Simulation summary

crystal & space group & case & expt. & functional & remark & ionization energy [eV] \\
\hline
ScSb$_{3}$Se$_{4}$Te$_{2}$ & Cm, No. 8 & two-dimensional structure, layer number N = 1 & - & rev-vdW-DF2 & doubtful & 5.8 \\
CdPb$_{2}$STe$_{2}$(11$\bar{2}$0) & P$\bar{3}$m1, No. 164 & 8.7 Å thick film & - & HSE06 & - & 5.1 \\
MgY2Te4 & C2/m & (001) surface, 13.1 Å film & - & PBEsol & - & 4.5 \\
Hg$_{2}$MgTe$_{3}$(100) & Imm2, No. 44 & 9.2 Å thick film & - & LAK & - & 5.4 \\
ZnRbP(11$\bar{2}$0) & P$\bar{6}$m2, No. 187 & 6.1 Å thick film & - & SG4 & - & 3.4 \\
KAuCl4 & P21/c & (001) surface, 18.1 Å film & - & r2SCAN & - & 6.8 \\
Sn$_{4}$CdTe$_{5}$(100) & I4, No. 79 & 9.8 Å thick film & - & LDA & - & 4.4 \\
h-BN & P6$_{3}$/mmc, No. 194 & two-dimensional structure, 2L & - & rev-vdW-DF2 & - & 6.0 \\
Sn$_{2}$PbS$_{3}$(11$\bar{2}$0) & P$\bar{3}$m1, No. 164 & 8.2 Å thick film & - & sX-LDA & - & 4.8 \\
NiAs-type BaO & P63/mmc & (10-10) surface, 9.7 Å film & BaO (Fm-3m): ionisation energy = 5 eV (photoemission threshold) & PBEsol & - & 1.8 \\
Bi$_{2}$CsF$_{7}$(100) & Cmmm, No. 65 & 7.3 Å thick film & - & r2SCAN+SOC & - & 6.7 \\
HgCd$_{2}$Te$_{3}$ & - & (100)-oriented slab, ~14 Å slab cut parallel to the {11-20} planes of the hexagonal parent structure & - & PBEsol+D3(BJ)-ATM & - & 5.2 \\
WLiNa$_{3}$O$_{5}$(100) & P$\bar{1}$, No. 2 & 10.4 Å thick film & - & HSE06 & - & 4.3 \\
NaF$_{3}$(11$\bar{2}$0) & R$\bar{3}$m, No. 166 & 5.6 Å thick film & - & PBEsol & - & 7.7 \\
Ga2AlNP2 & I-4m2 & (100) surface, 3.6 Å film & - & AM05 & - & 5.1 \\
AlVO4 & Cmcm & (110) surface, 9.1 Å film & - & WC & - & 7.8 \\
MgPbSnSe3 & P3m1 & (11-20) surface, 4.1 Å film & - & mTASK & - & 5.2 \\
NiSrF$_{4}$(010) & Cmc2$_{1}$, No. 36 & 21.5 Å thick film & - & PBEsol & not the ground state & 5.5 \\
PbCd4Te5 & Imm2 & (100) surface, 4.6 Å film & - & r2SCAN & - & 5.7 \\
PtSe$_4$V & - & $\mathrm{P_{Se}}$ defect (site 3 of 4) in a sheet, 12.5% P-doped & - & HSEsol & doubtful & 5.4 \\
Ba2MgO3 & C2/c & (001) surface, 12.5 Å film & - & r2SCAN & - & 4.3 \\
In$_{2}$PSb & - & (110)-oriented slab, ~9 Å thick, outermost P replaced by N & - & HSE06 & - & 5.0 \\
AlGaNAs(110) & P222$_{1}$, No. 17 & 10.7 Å thick film & - & HSEsol & doubtful: this k-mesh is coarse for a metal & 5.2 \\
InGa2As2Sb & I-4m2 & (100) surface, 10.5 Å film & - & HSE06 & - & 5.0 \\